With DFT-r2SCAN, we obtain for Si DB with Si_2O backbonding near the SiO2/Si(001) interface (1.2 Å into the Si from interface 1, total charge 0, reaction: Si• + H2O → Si-OH + H) (remark: one path at one site in one model; the released atom ends up bonded, not free; an end point may not be fully relaxed; not checked against measurements) a final-state energy on the reaction path, measured from the unreacted neutral dangling bond and isolated H2O of -1.07 eV.